crystal  space group  case  functional  unit-cell parameter a [Å]  cell length c [Å]  density [g/cm³]  average nearest-neighbor distance [Å]  mean Ca-site bond distance (CN = 4) [Å]
calcium zinc oxide CaZnO2  #156  at 0.5 gigapascals  PBE  3.557  5.494  3.792  2.054  2.205